Calculated properties

Ag2InY5 [I4/mcm, tetragonal]
functional: vdW-DF-cx
density of states within about 0.4 eV of the Fermi energy: 1.264 states/eV per atom

MgPtZn [F-43m]
functional: r2SCAN+D3(BJ)-ATM
remark: doubtful
density of states within about 0.4 eV of the Fermi energy: 0.326 states/eV per atom

Ni7Zn3 [C2/m, monoclinic]
functional: WC
density of states within about 0.4 eV of the Fermi energy: 1.084 states/eV per atom
spin polarization near EF: -23.53 %
highest spin magnetic moment among all atomic sites: 0.314 Bohr magnetons

Ni7Ti6 [R-3m, rhombohedral]
functional: DFT-PBEsol
density of states within about 0.4 eV of the Fermi energy: 1.120 states/eV per atom